In-Zn-O in the amorphous phase (In:Zn at. ratio 1:3), O atom (of a hydroxyl; neighbours Zn at 2.06 Å (which has 4 O), Zn at 2.07 Å (4 O), In at 2.18 Å (6 O); H at 0.979 Å; 0.98 Å from the defect) at interstitial H (charge +1; as a hydroxyl; nearest metals Zn at 2.3 Å, Zn at 2.5 Å, Zn at 2.5 Å, Zn at 2.5 Å and In at 2.6 Å) by DFT (r2SCAN) (remark: not checked against measurements; a learned potential made the glass; without the cell's charged background, about 0.2 eV higher per unit of positive charge; with the core hole its sign may differ) -> initial-state O 1s binding energy relative to the average for oxygen in the defect-free film 1.17 eV, initial-state ΔBE(O 1s) vs. the same atom without the defect 1.91 eV
amorphous form of Ga<sub>2</sub>O<sub>3</sub>, O atom (bonded to 3 Ga; to 2 Ga without the defect; 2.72 Å from the defect) at an O vacancy with one H 3.0 Å away (charge -1; as H on metal; the missing O was bonded to 3 Ga; the metals nearest to the vacant site are Ga at 1.5 Å, Ga at 1.8 Å, Ga at 2.3 Å, Ga at 3.2 Å and Ga at 3.5 Å) by DFT (r2SCAN) (remark: not checked against measurements; a learned potential made the glass; metals trap two of the electrons; without the cell's charged background, about 0.2 eV higher per unit of positive charge; with the core hole its sign may differ) -> initial-state O 1s binding energy relative to the average for oxygen in the defect-free film -0.87 eV, initial-state ΔBE(O 1s) vs. the same atom without the defect 0.22 eV
In-Zn-O in the amorphous phase (In:Zn at. ratio 1:5), O atom (bonded to 4 Zn; 3.61 Å from the defect) at an O vacancy holding one H (charge -1; as H on metal; the missing O was bonded to 4 Zn; nearest metals Zn at 1.7 Å, Zn at 1.8 Å, Zn at 1.9 Å, Zn at 2.1 Å and Zn at 3.2 Å) by DFT (r2SCAN) (remark: not checked against measurements; a learned potential made the glass; it may ionize in a larger cell; metals trap two of the electrons, and in HSE06 such forms are almost never as stable as charge +1; without the cell's charged background, about 0.2 eV higher per unit of positive charge; with the core hole its sign may differ) -> initial-state O 1s binding energy relative to the average for oxygen in the defect-free film -0.03 eV, initial-state ΔBE(O 1s) vs. the same atom without the defect -0.14 eV
In-Ga-O in the amorphous phase (In:Ga at. ratio 2:1), O atom (bonded to 3 In; 3.88 Å from the defect) at an O vacancy holding one H (charge +1; as H on metal; the missing O was bonded to 4 In; nearest metals In at 2.1 Å, In at 2.1 Å, In at 2.4 Å, In at 2.5 Å and Ga at 3.4 Å) by DFT (r2SCAN) (remark: not checked against measurements; a learned potential made the glass; without the cell's charged background, about 0.2 eV higher per unit of positive charge; with the core hole its sign may differ) -> initial-state O 1s binding energy relative to the average for oxygen in the defect-free film -0.21 eV, initial-state ΔBE(O 1s) vs. the same atom without the defect 0.20 eV
amorphous InGaZnO4 (cooled at 3 K/ps), O atom (bonded to 1 In and 2 Ga; 2.60 Å from the defect) at an O vacancy with one H 2.3 Å away (charge -1; as H on metal; the missing O was bonded to 2 In and 1 Ga; the metals nearest to the vacant site are Ga at 1.4 Å, In at 1.8 Å, In at 2.2 Å, Ga at 3.3 Å and Zn at 3.5 Å) by DFT (r2SCAN) (remark: not checked against measurements; a learned potential made the glass; metals trap two of the electrons, and in HSE06 such forms are almost never as stable as charge +1; without the cell's charged background, about 0.2 eV higher per unit of positive charge; with the core hole its sign may differ) -> initial-state O 1s binding energy relative to the average for oxygen in the defect-free film -0.38 eV, initial-state ΔBE(O 1s) vs. the same atom without the defect 0.06 eV
In-Ga-O in the amorphous phase (In:Ga at. ratio 1:5), O atom (neighbours Ga at 1.89 Å (which has 4 O), Ga at 1.93 Å (5 O), In at 2.25 Å (6 O), Ga at 2.26 Å (5 O)), non-defective cell, melt-quench realization 6 by DFT (r2SCAN) (remark: not checked against measurements; a learned potential made the glass) -> initial-state O 1s binding energy relative to the average for oxygen in the defect-free film 0.59 eV
Ga-Zn-O in the amorphous phase (Ga:Zn at. ratio 1:2), O atom (bonded to 1 Ga and 3 Zn; 3.15 Å from the defect) at interstitial H (charge -1; as H on metal; nearest metals Zn at 1.6 Å, Zn at 2.0 Å, Zn at 2.4 Å, Ga at 2.5 Å and Ga at 2.9 Å) by DFT (r2SCAN) (remark: not checked against measurements; a learned potential made the glass; usually not the lowest form at this charge; includes a lasting rearrangement of the glass; without the cell's charged background, about 0.2 eV higher per unit of positive charge; with the core hole its sign may differ) -> initial-state O 1s binding energy relative to the average for oxygen in the defect-free film 0.18 eV, initial-state ΔBE(O 1s) vs. the same atom without the defect 0.42 eV
amorphous In-Zn oxide (In:Zn = 1:1), O atom (bonded to 2 In and 1 Zn; to 3 In and 1 Zn without the defect; 3.95 Å from the defect) at an O vacancy with one H 2.0 Å away (charge -1; as H on metal; the missing O was bonded to 3 In and 1 Zn; the metals nearest to the vacant site are Zn at 1.5 Å, In at 2.0 Å, In at 2.3 Å, In at 2.8 Å and In at 3.0 Å) by DFT (r2SCAN) (remark: not checked against measurements; a learned potential made the glass; it may ionize in a larger cell; metals trap two of the electrons, and in HSE06 such forms are almost never as stable as charge +1; without the cell's charged background, about 0.2 eV higher per unit of positive charge; with the core hole its sign may differ) -> initial-state O 1s binding energy relative to the average for oxygen in the defect-free film -0.26 eV, initial-state ΔBE(O 1s) vs. the same atom without the defect -0.46 eV